Relaxed structures from a DFT study of Zr substituting for Hf at the (110) twin boundary in monoclinic HfO2

They can include metastable forms and reference structures, such as a clean host or a free molecule. Learned potentials proposed many of the starting structures, and made any amorphous part.

A slab (Hf107O216Zr), relaxed in r2SCAN:
324
Lattice="9.7484 7.2311 0 -6.1364 7.2311 0 0 0 44.69" pbc="T T F"
O -2.717 5.834 6.472
O 2.572 5.891 6.499
O 7.877 5.877 6.497
Zr -3.408 7.698 7.12
Hf 7.169 7.716 7.15
Hf 1.868 7.728 7.15
O -1.293 2.342 7.308
O -2.13 9.618 7.302
O 3.159 9.591 7.308
O 1.486 2.444 7.362
Hf -2.541 4.059 7.36
Hf 2.75 4.093 7.359
O -5.155 6.876 7.357
O 0.12 6.887 7.371
O 5.425 6.873 7.372
O 0.651 9.65 7.367
O 5.944 9.634 7.371
Hf 1.911 11.314 7.359
O 1.45 4.531 8.844
O -1.175 4.587 8.804
O 4.114 4.6 8.818
O 5.902 11.745 8.834
O 0.606 11.751 8.837
O 3.278 11.828 8.806
Hf 0.077 2.736 8.881
Hf -0.776 9.969 8.88
Hf 4.52 9.964 8.885
O -3.243 7.275 9.001
O 2.042 7.292 9.011
O 7.344 7.282 9.01
Hf -5.177 6.255 9.261
Hf 0.11 6.256 9.258
Hf 5.406 6.256 9.261
O 0.164 0.859 9.659
O -0.684 8.097 9.667
O 4.611 8.092 9.668
O -1.739 2.522 10.199
O -2.585 9.755 10.197
O 2.715 9.758 10.201
Hf -2.611 4.322 10.631
Hf 2.683 4.329 10.632
Hf 1.841 11.557 10.633
Hf -2.485 7.816 10.846
Hf 8.105 7.815 10.849
O 0.909 3.2 10.876
Hf 2.807 7.815 10.851
O 0.065 10.437 10.879
O 5.362 10.433 10.878
O -1.302 6.002 10.988
O 3.992 6.006 10.998
O 3.155 13.234 10.99
O -3.944 6.094 11.069
O 1.351 6.097 11.074
O 6.647 6.095 11.074
O -3.813 8.254 12.443
O 1.481 8.257 12.446
O 6.778 8.255 12.444
O -0.328 1.062 12.495
O -1.172 8.293 12.495
O 4.124 8.295 12.499
O -2.565 3.89 12.598
O 2.73 3.889 12.6
O 1.888 11.122 12.6
Hf -5.235 6.515 12.699
Hf 0.058 6.515 12.7
Hf 5.353 6.516 12.7
Hf 0.946 2.737 12.856
Hf 0.103 9.969 12.857
Hf 5.399 9.968 12.857
O 0.072 4.541 13.229
O 5.368 4.543 13.233
O 4.526 11.773 13.231
O -1.717 6.261 13.897
O 3.579 6.262 13.9
O 2.737 13.492 13.897
Hf -2.609 8.074 14.229
Hf 2.686 8.075 14.231
Hf 7.982 8.074 14.23
Hf -1.695 4.275 14.422
Hf 3.599 4.276 14.422
Hf 2.758 11.507 14.423
O -4.357 6.882 14.507
O 0.937 6.882 14.506
O 6.233 6.883 14.507
O -0.483 2.5 14.62
O -1.325 9.731 14.62
O 3.97 9.732 14.621
O 2.169 2.563 14.67
O 1.328 9.796 14.67
O 6.623 9.796 14.67
O -2.98 4.724 16.062
O 2.315 4.723 16.062
O -0.337 4.768 16.113
O 4.958 4.768 16.115
O 1.473 11.955 16.062
O 4.117 11.999 16.114
O -2.612 7.644 16.229
O 2.682 7.645 16.23
O 7.978 7.645 16.229
Hf 0.887 2.999 16.306
Hf 0.045 10.23 16.306
Hf 5.34 10.231 16.307
Hf -4.356 6.436 16.509
Hf 0.939 6.436 16.509
Hf 6.234 6.436 16.509
O 0.872 1.001 16.803
O 0.03 8.232 16.803
O 5.325 8.232 16.803
O -0.825 2.752 17.583
O -1.666 9.983 17.583
O 3.629 9.984 17.584
Hf -1.763 4.538 17.861
Hf 3.531 4.538 17.861
Hf 2.69 11.77 17.861
Hf -1.704 7.978 18.029
Hf 3.591 7.978 18.029
Hf 8.886 7.978 18.029
O 1.831 3.29 18.088
O 0.99 10.521 18.088
O 6.285 10.521 18.088
O -0.5 6.21 18.244
O 4.794 6.21 18.244
O 3.953 13.441 18.244
O -3.147 6.262 18.279
O 2.148 6.262 18.279
O 7.443 6.262 18.279
O 0.506 1.179 19.74
O -2.964 8.394 19.7
O -0.336 8.41 19.739
O 2.331 8.395 19.7
O 4.959 8.41 19.74
O 7.625 8.395 19.7
O -1.837 4.206 19.883
O 3.458 4.205 19.883
Hf -4.415 6.678 19.927
Hf 0.88 6.678 19.927
Hf 6.175 6.678 19.927
O 2.616 11.437 19.883
Hf 1.753 2.916 20.087
Hf 0.912 10.147 20.087
Hf 6.207 10.147 20.087
O 0.778 4.669 20.315
O 6.073 4.669 20.315
O 5.231 11.9 20.315
O -0.701 6.485 21.462
O 4.594 6.485 21.462
Hf -1.787 8.211 21.499
Hf 3.508 8.211 21.499
Hf 8.803 8.21 21.499
O 3.752 13.716 21.462
Hf -0.829 4.41 21.72
Hf 4.465 4.41 21.72
O -3.381 6.861 21.663
O 1.914 6.861 21.663
O 7.209 6.861 21.663
Hf 3.624 11.641 21.72
O 0.325 2.645 21.826
O 2.961 2.708 21.8
O -0.516 9.876 21.826
O 2.119 9.94 21.8
O 4.779 9.876 21.826
O 7.414 9.94 21.8
O 0.774 4.769 23.186
O 6.069 4.769 23.186
O 5.228 12 23.186
Hf 1.819 3.084 23.461
O -1.831 4.485 23.536
O 3.464 4.485 23.536
Hf 0.978 10.315 23.461
Hf 6.273 10.315 23.461
O 2.623 11.716 23.536
Hf -3.904 6.703 23.623
Hf 1.391 6.703 23.623
Hf 6.686 6.703 23.623
O -2.263 8.11 23.555
O 3.032 8.11 23.555
O 8.327 8.11 23.555
O 1.185 1.155 23.9
O 0.344 8.386 23.9
O 5.639 8.386 23.9
O -2.761 6.322 25.283
O -0.102 6.26 25.259
O 2.534 6.322 25.283
O 5.193 6.26 25.259
O 7.829 6.322 25.283
O 4.352 13.491 25.259
Hf -0.417 0.794 25.371
O 2.326 3.247 25.424
Hf -1.258 8.025 25.371
Hf 4.037 8.025 25.371
O 1.484 10.478 25.424
O 6.779 10.478 25.424
O -0.291 2.867 25.635
Hf -1.372 4.594 25.594
Hf 3.923 4.594 25.594
O -1.132 10.098 25.635
O 4.163 10.098 25.635
Hf 3.082 11.825 25.594
O 1.192 1.051 26.773
O 0.35 8.283 26.773
O 5.645 8.283 26.773
Hf -3.969 6.529 26.994
Hf 1.326 6.529 26.994
Hf 6.621 6.529 26.994
Hf 1.289 3.062 27.158
O -2.267 7.821 27.205
O 3.028 7.821 27.205
O 8.323 7.821 27.205
Hf 0.448 10.293 27.158
Hf 5.742 10.293 27.158
O 0.076 4.796 27.348
O 5.37 4.796 27.348
O 4.529 12.027 27.348
O -2.555 4.775 27.391
O 2.74 4.775 27.391
O 1.898 12.006 27.391
O -0.092 2.596 28.841
O 2.557 2.641 28.813
O -0.934 9.827 28.841
O 4.361 9.827 28.841
O 1.715 9.873 28.813
O 7.01 9.873 28.813
O -3.888 6.898 28.994
O 1.407 6.898 28.994
O 6.702 6.898 28.994
Hf -1.3 4.358 29.068
Hf 3.995 4.358 29.068
Hf 3.154 11.589 29.068
Hf -2.195 8.156 29.233
Hf 3.1 8.156 29.233
Hf 8.395 8.156 29.233
O -1.248 6.371 29.488
O 4.046 6.371 29.488
O 3.205 13.602 29.488
O 0.428 4.612 30.296
O 5.723 4.612 30.296
O 4.882 11.843 30.296
Hf 1.349 2.819 30.572
Hf 0.508 10.05 30.572
Hf 5.803 10.05 30.572
Hf -4.852 6.621 30.756
Hf 0.443 6.621 30.756
Hf 5.738 6.621 30.756
O -2.216 4.045 30.863
O 3.079 4.045 30.863
O 2.238 11.276 30.863
O 0.071 1.153 30.971
O -3.42 8.325 31.029
O 1.875 8.325 31.029
O 7.17 8.325 31.029
O -0.77 8.384 30.971
O 4.525 8.384 30.971
O -0.927 6.125 32.447
O 4.368 6.125 32.447
O -3.569 6.161 32.418
O 1.726 6.161 32.418
O 7.021 6.161 32.418
O 3.526 13.356 32.447
O 1.364 3.241 32.582
O 0.522 10.472 32.582
O 5.817 10.472 32.582
Hf -2.157 7.882 32.703
Hf 3.138 7.882 32.703
Hf 8.433 7.882 32.703
Hf -2.197 4.457 32.891
Hf 3.098 4.457 32.891
Hf 2.256 11.688 32.891
O -1.289 2.657 33.133
O -2.13 9.888 33.133
O 3.164 9.888 33.133
O 0.403 0.9 33.929
O -0.438 8.131 33.929
O 4.857 8.131 33.929
Hf -4.783 6.339 34.142
Hf 0.512 6.339 34.142
Hf 5.807 6.339 34.142
Hf 0.42 2.93 34.333
Hf -0.421 10.162 34.333
Hf 4.874 10.162 34.333
O -3.084 7.588 34.489
O 2.211 7.588 34.489
O 7.506 7.588 34.489
O -0.764 4.691 34.569
O 4.531 4.691 34.569
O 3.69 11.922 34.569
O -3.42 4.601 34.665
O 1.875 4.601 34.665
O 1.034 11.832 34.665
O 1.658 2.403 35.987
O 0.816 9.634 35.987
O 6.111 9.634 35.987
O -0.969 2.503 36.103
O -1.811 9.734 36.103
O 3.484 9.734 36.103
O -4.727 6.641 36.174
O 0.568 6.641 36.174
O 5.862 6.641 36.174
Hf -2.23 4.177 36.42
Hf 3.065 4.177 36.42
Hf 2.224 11.409 36.42
Hf -3.083 8.013 36.577
Hf 2.211 8.013 36.577
Hf 7.506 8.013 36.577
O -2.101 6.208 36.689
O 3.194 6.208 36.689
O 2.353 13.44 36.689
Hf 0.5 2.605 37.682
Hf -0.342 9.836 37.682
Hf 4.953 9.836 37.682
O -0.565 4.448 37.846
O 4.73 4.448 37.846
Hf -0.448 6.519 37.806
Hf 4.847 6.519 37.806
O 3.888 11.679 37.846
Hf 4.006 13.75 37.806
O 2.028 3.842 38.044
O 1.187 11.073 38.044
O 6.482 11.073 38.044
O -0.781 0.967 38.126
O -1.623 8.198 38.125
O 3.672 8.198 38.125
O -4.409 8.104 38.187
O 0.886 8.104 38.187
O 6.181 8.104 38.187
